Simulation summary

Compound & Space group & System & Functional & Result \\
\hline
potassium niobate (KNbO$_{3}$) & P4mm & under uniaxial strain of -1.5% in the [001] direction & PET-MAD-S 1.6 (machine-learned potential) & energy relative to the unstrained cell 0.827 meV/atom; uniaxial stress, positive in tension -1.404 GPa \\
Ni2PdPt3Sb6 & R-3 & - & hybrid DFT (HSE06) & calculated band gap 0.00 eV \\
Ag4CaAs2 & R-3m & on the lattice of Ag4CaSb2 & TM & density of states within about 0.2 eV of the Fermi level 0.103 states/eV per atom \\
ScMnRhPt & F-43m & - & rMS-RPBEl & formation energy -0.82 eV/atom \\